First-principles data

antipolar orthorhombic (Pbca) HfO2 with Er on 6.25% of the cation sites and compensating vacancies on 1.56% of the O sites (clamped to the polar phase's (001) plane at 0% biaxial strain, in its own lowest orientation, one quasi-random Hf30Er2O63 cell) was studied in r²SCAN+rVV10, where its ECN of Er equals 6.9, its mean bond length at Er sites equals 2.277 angstrom, its ECN of Hf equals 6.7, its mean bond length at Hf sites equals 2.129 angstrom, its ECN of O equals 3.4 and its mean bond length at O sites equals 2.134 angstrom.